When a surface Zn atom (bonded to H and 3 O; 1.0 Å below the adsorbate-free surface's top heavy atom) beside reacted SiHMe3 (split into C3H9Si (on O) and H (on Zn)) on hydroxylated wurtzite ZnO(0001) (5.6 bridging OH/nm²) (surface coverage 0.92 nm⁻²) is calculated with r²SCAN ΔSCF on r²SCAN+rVV10 geometries (remark: its lab check passed, but had no case like this; the slab has an unscreened polarization field; other products may be lower), the final-state (screening) contribution to the Zn 2p3/2 binding energy shift from the substrate line is -0.24 eV.